Computed values

At the r²SCAN molecular dynamics level, one impact of a neutral 25 eV Ar atom on α-quartz SiO2(0001) with 9.7 geminal silanols/nm² and 5.6 added HF/nm² (perpendicular incidence, aimed 0.1 Å off the highest Si atom, path 0.63 Å from O (3.1 Å above the top) and 0.63 Å from H (2.6 Å above the top), substrate at 0 K) (remark: not checked against measurements; one trajectory, not a mean) shows an exit angle of the O2H4 (stretched, or already in pieces) (from the loose H3O and H2O) ejected from the front (from the normal) of 51 degrees, an exit angle of the H2O (loose before the impact) ejected from the front (from the normal) of 34 degrees, an angle between the outgoing direction of the reflected Ar and the surface normal of 52 degrees and a scattering angle θ of reflected argon (from the direction of incidence) of 128 degrees.